DFT results

Crystal	Space group	System	Method	Remark	Result
non-crystalline In-Ga oxide of metal composition In:Ga = 1:1	-	Ga atom (bonded to 5 O; to 4 O without the defect; 3.60 Å from the defect) at an O vacancy holding one H (charge -1; as H on metal; the missing O was bonded to 3 In and 1 Ga; nearest metals Ga at 1.5 Å, In at 2.4 Å, In at 2.4 Å, In at 2.5 Å and Ga at 3.6 Å)	HSE06 on r²SCAN geometries	such values missed their lab check; a learned potential made the glass; it may ionize in a larger cell; metals trap two of the electrons, and in HSE06 such forms are almost never as stable as charge +1	quadrupole coupling C_Q of ⁷¹Ga 11.8 MHz
polar orthorhombic (Pca21) Hf$_{0.5}$Zr$_{0.5}$O$_{2}$ with Gd on 12.5% of the cation sites and F on 6.25% of the anion sites	-	stress-free, single Hf$_{14}$Zr$_{14}$Gd$_{4}$O$_{60}$F$_{4}$ special quasirandom structure, collective polarization reversal through the nonpolar tetragonal intermediate	HSE06 on r²SCAN+rVV10 geometries	not checked against measurements; the tetragonal structure is distorted	switching barrier 52.1 meV per formula unit
Si$_{3}$H$_{8}$* dissociation to SiH$_{3}$SiH$_{2}$* and SiH$_{3}$* on Si-precovered, Si-terminated TaSi$_{2}$(10$\bar{1}$2) (11.8 added atoms/nm²)	-	cell cross-section 1.53 nm^2	r²SCAN+rVV10//rev-vdW-DF2	the same calculation in rev-vdW-DF2 missed its lab check on clean surfaces' barriers; it binds differently on the clean surface; the clean surface's value is doubtful	energy of the transition state less that on the clean surface, both relative to the gas 1.77 eV
non-crystalline In-Zn oxide of metal composition In:Zn = 1:2	-	Zn atom (bonded to 4 O; 3.41 Å from the defect) at an O vacancy holding two H (charge 0; as two H on metals; the missing O was bonded to 1 In and 3 Zn; nearest metals Zn at 1.8 Å, In at 1.8 Å, Zn at 2.2 Å, Zn at 2.7 Å and In at 3.2 Å)	r2SCAN	such values missed their lab check; a learned potential made the glass	quadrupole coupling C_Q of ⁶⁷Zn 15.4 MHz; field-gradient asymmetry η 0.44
α-Al$_{2}$O$_{3}$	R$\bar{3}$c, rhombohedral	substitutional zirconium on the aluminum site complexed with substitutional zirconium on the aluminum site, ground-state structure at each charge state q	HSE06	the supercell may bias an open shell's anisotropy; not checked against measurements	change in formation energy at a hydrostatic volume change of -1.5% (charge +1, Fermi level at the valence band top) 540 meV; change in formation energy at a hydrostatic volume change of +1.5% (charge +1, Fermi level at the valence band top) -521 meV; change in formation energy at -2% biaxial strain in the (001) plane (charge +1, Fermi level at the valence band top) 1415 meV; change in formation energy at +2% biaxial strain in the (001) plane (charge +1, Fermi level at the valence band top) -1118 meV; change in formation energy at -1% strain under uniaxial stress along [100] in the most favourable orientation (charge +1, Fermi level at the valence band top) 242 meV; change in formation energy at +1% strain under uniaxial stress along [100] in the most favourable orientation (charge +1, Fermi level at the valence band top) -201 meV
reaction Ni(CO)* → Ni* + CO* on Ni/Si-terminated NiSi(010) (axes b < a < c)	-	-	harmonic transition-state theory on RPBE//rev-vdW-DF2	the surface itself rearranges; no saddle was found on the path	log10 of the forward rate constant in s⁻¹ (200 °C) 7.7; log10 of the forward rate constant in s⁻¹ (300 °C) 8.7; log10 of the forward rate constant in s⁻¹ (400 °C) 9.4; log10 of the backward rate constant in s⁻¹ (300 °C, per site at unit coverages) 13.1
monoclinic HfO$_{2}$	P2$_{1}$/c, monoclinic	substitutional strontium on the hafnium site complexed with an oxygen-site vacancy, 3-fold Hf-coordinated O site, mean distance 2.08 Å, total magnetic moment 0 μB for q = 0 and 1 μB for q = -1	HSE06	such values missed their lab check	relaxation energy (charge 0, from the geometry of charge -1) 1.32 eV; Huang Rhys factor (charge 0, from the geometry of charge -1) 43; effective phonon energy (charge 0, along the 0/-1 configuration coordinate) 26 meV; relaxation energy (charge -1, from the geometry of charge 0) 1.35 eV; Huang Rhys factor (charge -1, from the geometry of charge 0) 41; effective phonon energy (charge -1, along the 0/-1 configuration coordinate) 28 meV
SiO$_{2}$(101) (α-cristobalite, 4.9 single silanols/nm²)	-	reaction OH* + AcOH → OAc* + H2O (surface group's replacement), slab area 1.63 nm² per cell	transition-state theory on HSE06-D3(BJ)//r²SCAN+rVV10 with a ωB97M-V cluster correction	not checked against measurements	log10 of the rate constant of crossing the barrier in s⁻¹ (from the adsorbed state, 300 °C) 1.8; log10 of the rate constant of crossing the barrier in s⁻¹ (from the adsorbed state, 400 °C) 3.4